HISS gives a vacant O site with S introduced at the defect near the boundary between HfO2 and (001)-oriented Si (0.3 Å inside the amorphous HfO2 layer from interface 1, the top (001) Si face) (remark: one site in one model; shallow levels aren't counted; includes a wider rearrangement of the stack) an energetically favored charge state with E_F at the VBM of silicon of 2 e and an equilibrium defect charge for the Fermi level at E_C of Si of 0.00 e.

TASK predicts that a Si vacancy with added 3 H near the interface of SiO2 on Si(001) (model 2) (2.7 Å into the Si from interface 1) (remark: one site in one model; shallow levels aren't counted; includes a wider rearrangement of the stack) has an energetically favored charge state with E_F at the VBM of silicon of 1 e and an equilibrium defect charge for the Fermi level at E_C of Si of 0.00 e.

TASK predicts that a single Si vacancy in the near-interface region of HfSiO4 on (001)-oriented Si (0.4 Å into the Si from interface 1, the upper (001) face of Si against HfSiO4, at a site bonded to 2 O + 2 Si) (remark: one site in one model; shallow levels aren't counted; includes a wider rearrangement of the stack) has an energetically favored charge state with E_F at the VBM of silicon of 0.00 e and an equilibrium defect charge for the Fermi level at E_C of Si of -2 e.

r2SCAN gives an N vacancy with 2 H atoms added near the interface between Si2N2O and Si(001) (distance from interface 1 into the Si: 0.2 Å) (remark: one site in one model; shallow levels aren't counted; the passivant doesn't stay bonded at the defect) an energetically favored charge state with E_F at the VBM of silicon of 1 e and an equilibrium defect charge for the Fermi level at E_C of Si of 0.00 e.

TASK gives O_i in the interfacial region of Si4O5N2 on Si(001) (2.7 Å past interface 1 into the amorphous Si4O5N2, for q = 0 bound to 1 N + 1 Si, for q = -2 bound to 2 Si) (remark: one site in one model; shallow levels aren't counted) an energetically favored charge state with E_F at the VBM of silicon of -1 e and an equilibrium defect charge for the Fermi level at E_C of Si of -2 e.

r2SCAN gives interstitial H near the interfaces of the Si(001)/SiO2/Hf0.5Zr0.5O2 stack (d = 0.6 Å into a-SiO2 from the first SiO2/Hf0.5Zr0.5O2 interface (interface 2), 1×O in the +1 state, 1×Hf in the -1 state) (remark: one site in one model; shallow levels aren't counted; its depth differs with its charge) an energetically favored charge state with E_F at the VBM of silicon of 1 e and an equilibrium defect charge for the Fermi level at E_C of Si of -1 e.